DFT results

4H-SiC, magnesium on the silicon site, 4H structure, k site of the Si sublattice, defect charge -2, 1e20 defects per cm³, phonon-carrier scattering excluded; PBEsol (partly with r2SCAN force constants) + T-matrix and Boltzmann transport (remark: the same calculation in r2SCAN missed its lab check on dopants that give free carriers); average phonon-defect relaxation rate 1/τ at 2 THz, mass mismatch only 0.0015 ns⁻¹; average phonon-defect relaxation rate 1/τ at 3 THz, mass mismatch only 0.0078 ns⁻¹; average phonon-defect relaxation rate 1/τ at 4 THz, mass mismatch only 0.026 ns⁻¹; average phonon-defect relaxation rate 1/τ at 6 THz, mass mismatch only 0.16 ns⁻¹; average phonon-defect relaxation rate 1/τ at 8 THz, mass mismatch only 1.0 ns⁻¹; average phonon-defect relaxation rate 1/τ at 12 THz, mass mismatch only 4.0 ns⁻¹